Simulation summary

## Ti2InAl in P4/mmm
PBEsol results
energy of formation: -0.32 eV per atom